HfZrO4 (Pc), Ga on Hf's site next to W on Hf's site, polar orthorhombic phase, Hf and Zr in alternate (001) planes, charge 0, spin 1/2, about C1 symmetry, nucleus: O with 1 W at 2.04 Å, 2 Zr at 2.15 to 2.33 Å and 1 Hf at 2.31 Å, 2.04 Å from the atom with the most spin by PBEsol on HSE06 geometries -> a_iso(¹⁷O) 1.40 MHz, ¹⁷O anisotropic hfi parameter (A∥ − a)/2 -4.67 MHz, ¹⁷O NQCC -1.94 MHz, atomic spin population (Voronoi partitioning) 0.043 electrons
monoclinic hafnium oxide (P21/c), indium incorporated on the hafnium sublattice next to indium incorporated on the hafnium sublattice (InHf–InHf), charge -1, spin 1/2, about C1 symmetry, nucleus: O with 2 Hf at 2.01 to 2.13 Å and 1 In at 2.11 Å, 2.78 Å from the atom with the most spin by PBEsol on HSE06 geometries (remark: this charge is never the stable one) -> a_iso(¹⁷O) -7.37 MHz, ¹⁷O anisotropic hfi parameter (A∥ − a)/2 -12.3 MHz, ¹⁷O NQCC -1.97 MHz, atomic spin population (Voronoi partitioning) 0.078 electrons